Rh3SbTe (Pmc21) | r²SCAN+rVV10 | total magnetic moment per atom: 0.0 μB per atom
Cu16Ga15WSe24S8 (P1) | r2SCAN meta-GGA (remark: the magnetic order is undecided) | total magnetic moment per atom: 0.0 μB per atom
Zr2Ni2GaSb (I-42d) | r²SCAN+rVV10 | total magnetic moment per atom: 0.0 μB per atom
Bi3Se4 (R-3m) | rev-vdW-DF2 | total magnetic moment per atom: 0.0 μB per atom
ZnGaON (Pca21) | r²SCAN+rVV10 | total magnetic moment per atom: 0.0 μB per atom
YGa8V7O24 (P-3m1) | r²SCAN+U (remark: the magnetic order is undecided) | total magnetic moment per atom: 0.3 μB per atom
HeCa3Al2O6 (I4/mmm) | r2SCAN meta-GGA | total magnetic moment per atom: 0.0 μB per atom
CaMg7Zn16As16 (C2/m) | B3LYP | total magnetic moment per atom: 0.0 μB per atom
Ba3SrAg4 (Pm) | r2SCAN meta-GGA | total magnetic moment per atom: 0.0 μB per atom
Ti3Si (Cmcm) | r2SCAN meta-GGA | total magnetic moment per atom: 0.0 μB per atom
VBr3 (P-1) | r²SCAN+U+rVV10 (remark: the magnetic order is undecided) | total magnetic moment per atom: 0.5 μB per atom
Sc2RhGa (P4/mmm) | r2SCAN meta-GGA | total magnetic moment per atom: 0.0 μB per atom
TiSn24Ge7O40 (P1) | HSEsol | total magnetic moment per atom: 0.0 μB per atom
IrTe2 (P-3m1) | rev-vdW-DF2 | total magnetic moment per atom: 0.0 μB per atom
Sn3Se3S (P21/m) | r²SCAN+rVV10 | total magnetic moment per atom: 0.0 μB per atom
AuCd-type NbPt | GGA-PBEsol | total magnetic moment per atom: 0.0 μB per atom
TaVC (P3m1) | r2SCAN meta-GGA | total magnetic moment per atom: 0.0 μB per atom
Au2CdBi (P4/mmm) | r2SCAN meta-GGA | total magnetic moment per atom: 0.0 μB per atom
GaMoO2 (P2/c) | r²SCAN+rVV10 | total magnetic moment per atom: 0.0 μB per atom
alacranite (As8S9) | r²SCAN+rVV10 | total magnetic moment per atom: 0.0 μB per atom
Pr3Ni13B2 (P6/mmm) | r2SCAN meta-GGA (remark: 4f moments left out; the magnetic order is undecided) | total magnetic moment per atom: 0.0 μB per atom
Y4PtS2 (Cmcm) | r2SCAN meta-GGA (remark: the magnetic order is undecided) | total magnetic moment per atom: 0.1 μB per atom
V5Se4 (C2/m) | r2SCAN meta-GGA | total magnetic moment per atom: 0.0 μB per atom
CaFe(CO3)2 (P-1) | r²SCAN+U | total magnetic moment per atom: 0.0 μB per atom